First-principles data

compound; case; theory; remark; shortest O–Hf bond length [Å]; maximum O–Hf bond length [Å]; surface–adsorbate O–Hf bond length [Å]
hydroxylated m-HfO2(-111) with terminal and bridging OH coverages of 2.3 and 2.3 nm⁻²; "surface O atom (bonded to 3 Hf, and to Hf of the adsorbate; 1.2 Å below the adsorbate-free surface's top heavy atom) beside the adsorbed product of the step O-Hf(C5H5)(NMe2)2* + H2O → O-Hf(C5H5)(NMe2)(OH)* + HNMe2 (earlier: HfCp(NMe2)3 binds at O-H and loses NMe2 as HNMe2), coverage 0.76 per nm²"; r2SCAN+rVV10; the product may have lower forms; 2.18; 2.29; 2.17